Computed values

We ran DFT (PBEsol) on Pb2SnTiO6 (Amm2) and found that its conduction-band effective mass is 0.35 m₀. We ran DFT (PBEsol) on BaSnS₂ (P2₁/c, no. 14) (+2% [010] uniaxial strain) and found that its conduction-band effective mass is 0.62 m₀. We ran GLLB-SC on ordered Hf₀.₅Zr₀.₅O₂ (Pmmn, no. 59) ((001) in-plane biaxial strain of -2%) and found that its conduction-band effective mass is 1.22 m₀. We ran PBE+D4 on Ga₂AlN₃ (P6₃mc, no. 186) (under +3.38% shear between [0001] and [112̄0]) and found that its conduction-band effective mass is 0.22 m₀. We ran rSCAN on Ba₃SrTa₂O₉ (P6₃/mmc, no. 194) (remark: doubtful) and found that its conduction-band effective mass is 1.41 m₀. We ran revPBE+D3(BJ)-ATM on ScAsO₄ (I4̄, no. 82) (in the ScPO₄ lattice) (remark: doubtful) and found that its conduction-band effective mass is 1.53 m₀. When Ge2HfN4 (Pm) (+4.5% biaxial strain in the (010) plane, other dimensions held) is calculated with DFT (PBEsol), the conduction-band effective mass is 0.26 m₀. When ordered KCl₀.₅Br₀.₅ (R3̄m, no. 166) ((0001) in-plane biaxial strain of +1%) is calculated with r2SCAN meta-GGA, the conduction-band effective mass is 0.42 m₀. When TiGeSi₂N₄O₂ (P1, no. 1) is calculated with GLLB-SC (remark: doubtful), the conduction-band effective mass is 1.60 m₀. When Ba₂LiScO₄ (P4/mmm, no. 123) ((001) in-plane biaxial strain of +0.5%) is calculated with RPBE, the conduction-band effective mass is 0.54 m₀. We ran DFT (PBEsol) on Na2Mg2CS (P4mm) (+0.75% biaxial strain in the (001) plane) and found that its conduction-band effective mass is 0.17 m₀. We ran DFT (PBEsol) on Cs₃BrI₂ (I4/mmm, no. 139) and found that its conduction-band effective mass is 0.35 m₀. When AlInO3 (R3c) (at 15 GPa) is calculated with DFT (PBE), the conduction-band effective mass is 0.31 m₀. We ran LAK on ordered Sc₀.₅Al₁.₅BN₃ (P3m1, no. 156) (at p = 16 GPa) and found that its conduction-band effective mass is 1.71 m₀. We ran DFT (PBE) on Al₂SnO₅ (Cmcm, no. 63) and found that its conduction-band effective mass is 0.38 m₀. When ordered In₀.₂₅Sc₀.₅Al₀.₂₅N (P3m1, no. 156) is calculated with r2SCAN meta-GGA, the conduction-band effective mass is 0.31 m₀.